{"formula": "heavily lithium-doped ZnTe (F-43m, 1.1×10²¹ dopant atoms/cm³ on 6.25% of the zinc sites)", "case": "ordered neutral dopants, r2SCAN+rVV10 lattice parameters of the pristine host, spin-orbit coupling neglected", "xc": "r2SCAN", "remark": "not checked against measurements", "calculated band gap of the undoped host [eV]": 1.860}
{"formula": "Zn2SnO4 (P4122) with Sb on 25% of the Sn sites (3.1×10²¹ cm⁻³)", "case": "periodic array of neutral dopants, at the undoped r2SCAN lattice, no spin-orbit coupling", "xc": "r2SCAN", "remark": "not checked against measurements", "calculated band gap of the undoped host [eV]": 2.006}
{"formula": "InGaZnO4 (R3m) with Te on 11.1% of the Ga sites (1.4×10²¹ cm⁻³)", "case": "crystal with Ga and Zn in separate layers, periodic array of neutral dopants, at the undoped r2SCAN lattice, site symmetry m, no spin-orbit coupling", "xc": "HSE06 on r2SCAN geometries", "remark": "not checked against measurements", "calculated band gap of the undoped host [eV]": 2.995}
{"formula": "InAs (F-43m) with P on 3.12% of the As sites (5.6×10²⁰ cm⁻³)", "case": "periodic array of neutral dopants, at the undoped r2SCAN+rVV10 lattice, no spin-orbit coupling", "xc": "TASK on r2SCAN geometries", "remark": "not checked against measurements", "calculated band gap of the undoped host [eV]": 0.654, "calculated gap between the doped cell's filled and empty bands (at the sampled k-points) [eV]": 0.668}
{"formula": "heavily Al-doped α-Ga2O3 (R-3c), [Al] = 6.5×10²⁰ cm⁻³ (1.56% of Ga sites)", "case": "neutral dopants arranged periodically, fixed undoped r2SCAN cell, without spin-orbit interaction", "xc": "r2SCAN", "remark": "not checked against measurements", "calculated band gap of the undoped host [eV]": 3.513, "calculated gap between the doped cell's filled and empty bands (at the sampled k-points) [eV]": 3.526}